Computed values

* Pd₃Te₂ (Cmcm, no. 63), r2SCAN structure, axes a < c < b: r2SCAN with spin–orbit coupling ⟨v_F⟩ 5.67 ×10⁵ m/s
* Al₂CaGe₂ (P3̄m1, no. 164), r2SCAN structure: LAK (remark: its Fermi surface is small, so slight doping could change this greatly) ⟨v_F⟩ 3.01 ×10⁵ m/s
* Y3ReB7 (Cmcm), r2SCAN structure, axes a < c < b: LAK ⟨v_F⟩ 2.49 ×10⁵ m/s
* Hg₂Ca (P6/mmm, no. 191), r2SCAN structure: HSE06 ⟨v_F⟩ 10.1 ×10⁵ m/s
* Ag₂SrGe₂ (I4/mmm, no. 139), r2SCAN structure: r2SCAN with spin–orbit coupling ⟨v_F⟩ 9.09 ×10⁵ m/s
* cherepanovite (rhodium monoarsenide), r2SCAN structure, axes b < a < c: r2SCAN ⟨v_F⟩ 4.21 ×10⁵ m/s
* FeB-type NiY, r2SCAN structure, axes b < c < a: r2SCAN ⟨v_F⟩ 3.95 ×10⁵ m/s
* CaCu5-type Cu₅La (P6/mmm, no. 191), r2SCAN structure: HSE06 ⟨v_F⟩ 6.18 ×10⁵ m/s
* body-centered cubic niobium, r2SCAN structure: PBEsol ⟨v_F⟩ 6.70 ×10⁵ m/s
* AuHf₂ (I4/mmm, no. 139), r2SCAN structure: HSE06 ⟨v_F⟩ 7.54 ×10⁵ m/s
* AgSr (Pnma, no. 62), r2SCAN structure, axes b < c < a: PBEsol ⟨v_F⟩ 5.24 ×10⁵ m/s
* calcium diantimonide (P2₁/m, no. 11), r2SCAN structure, axes b < a < c: r2SCAN with spin–orbit coupling (remark: without dispersion, so weakly bound layers or chains may lie too far apart) ⟨v_F⟩ 5.02 ×10⁵ m/s
* NiScB₄ (Pbam, no. 55), r2SCAN structure, axes c < a < b: LAK ⟨v_F⟩ 3.88 ×10⁵ m/s
* BaMg2Si2 (I4/mmm), r2SCAN structure: HSE06 ⟨v_F⟩ 5.46 ×10⁵ m/s
* A7 phosphorus, r2SCAN structure: HSE06 (remark: without dispersion, so weakly bound layers or chains may lie too far apart) ⟨v_F⟩ 8.15 ×10⁵ m/s
* AuSn2 (Pbca), r2SCAN structure, axes a < b < c: PBEsol ⟨v_F⟩ 6.44 ×10⁵ m/s
* YRu2Si2 (I4/mmm), r2SCAN structure: r2SCAN ⟨v_F⟩ 5.99 ×10⁵ m/s
* Mo₂As₃ (C2/m, no. 12), r2SCAN structure, axes b < c < a: PBEsol ⟨v_F⟩ 3.11 ×10⁵ m/s
* CaCu5-type Cu₅Y (P6/mmm, no. 191), r2SCAN structure: LAK ⟨v_F⟩ 7.07 ×10⁵ m/s
* LuHCl (R3̄m, no. 166), r2SCAN structure: HSE06 (remark: without dispersion, so weakly bound layers or chains may lie too far apart) ⟨v_F⟩ 4.28 ×10⁵ m/s
* Pb₃Ca₅ (P6₃/mcm, no. 193), r2SCAN structure: HSE06 ⟨v_F⟩ 3.23 ×10⁵ m/s
* lanthanum ditelluride (Pma2, no. 28), r2SCAN structure, axes b < a < c: LAK (remark: without dispersion, so weakly bound layers or chains may lie too far apart; its Fermi surface is small, so slight doping could change this greatly) ⟨v_F⟩ 3.84 ×10⁵ m/s
* LiSnS2 (R-3m), r2SCAN structure: LAK (remark: the lattice has imaginary phonons at 295 K in one or more functionals) ⟨v_F⟩ 4.97 ×10⁵ m/s
* OsHfSi (Ima2, no. 46), r2SCAN structure, axes c < a < b: PBEsol ⟨v_F⟩ 3.97 ×10⁵ m/s
* Ni₂YSi₂ (I4/mmm, no. 139), r2SCAN structure: PBEsol ⟨v_F⟩ 5.19 ×10⁵ m/s
* Ru₂LaGe₂ (I4/mmm, no. 139), r2SCAN structure: r2SCAN with spin–orbit coupling ⟨v_F⟩ 5.67 ×10⁵ m/s
* NiTaB₂ (Pnma, no. 62), r2SCAN structure, axes b < a < c: LAK ⟨v_F⟩ 4.41 ×10⁵ m/s
* L21 GaTiNi₂, r2SCAN structure: LAK (remark: the lattice has imaginary phonons at 295 K in one or more functionals) ⟨v_F⟩ 3.11 ×10⁵ m/s
* YRu2Ge2 (I4/mmm), r2SCAN structure: HSE06 ⟨v_F⟩ 6.83 ×10⁵ m/s
* Ni₅Ge₃ (C2/c, no. 15), r2SCAN structure, axes c < b < a: r2SCAN with spin–orbit coupling ⟨v_F⟩ 3.44 ×10⁵ m/s
* ReLu₂C₂ (Pnma, no. 62), r2SCAN structure, axes b < a < c: LAK ⟨v_F⟩ 4.38 ×10⁵ m/s
* Al₂CoY (Cmcm, no. 63), r2SCAN structure, axes a < c < b: HSE06 ⟨v_F⟩ 4.83 ×10⁵ m/s